crystal  symmetry  functional  formation energy from the elements [eV per atom]
TiSbTe₄  P3  r2SCAN+rVV10  -0.44
Sr2Co2N3  P-4m2  r²SCAN  -0.46
SrAg₂SnO₄  P-1  r²SCAN  -1.55
Sc3ZrN4  P63/mmc  r²SCAN  -2.11
Cu₃SnS₈  R-3  r2SCAN+rVV10  -0.21
In₂WO₃  P-1  r²SCAN  -1.54
CrSnSeO₄  P1  r2SCAN+U+rVV10  -1.73
Sr₃PtTe₄  Pmn2₁  r²SCAN  -1.58
Ni₂HfO₄  P2₁/c  r2SCAN+U  -2.33
Sr₃CoNbN₄  P2₁/c  r²SCAN  -1.03
Mn₃WO₆  Ia-3  r2SCAN+U  -2.11
In₅BiSe  P-3m1  r2SCAN+rVV10  -0.12
CdSc₂S₄  Imma  r²SCAN  -1.74
Sr₃MnAsF₅  R-3m  r2SCAN+U  -3.39
Cd2BeO3  Pca21  r²SCAN  -1.79
HfTiCr₂Ge₂  P-62m  r²SCAN  -0.46